Zn8PdPt (P4/m) | DFT (r2SCAN) | average volume per atom: 13.9 Å³/atom
SrCaHf2N4 (P4mm) | r2SCAN+D3(BJ)-ATM | average volume per atom: 16.1 Å³/atom
Sr2Li2HfSe5 (C2/m), -1.5% biaxial strain in the (001) plane | DFT-PBEsol | average volume per atom: 23.2 Å³/atom
TiAuAg2 (I4/mmm) | DFT-PBEsol | average volume per atom: 16.4 Å³/atom